Calculated properties

formula & space group & theory & result \\
\hline
Cl6 Cs1 Tl1 V1 & #5 & r2SCAN+U+rVV10 & V-site V$_{zz}$ 8.67 ×10²¹ V/m²; asymmetry parameter of the electric field gradient at V 0.06; absolute value of the nuclear quadrupole coupling constant of vanadium 10.9 MHz; highest ν$_{NQR}$(V) 2.34 MHz \\
In1 Ni3 Y3 & #63 & r²SCAN & In-site V$_{zz}$ 9.42 ×10²¹ V/m²; asymmetry parameter of the electric field gradient at In 0.31; absolute value of the nuclear quadrupole coupling constant of indium 176 MHz; highest ν$_{NQR}$(In) 29.1 MHz \\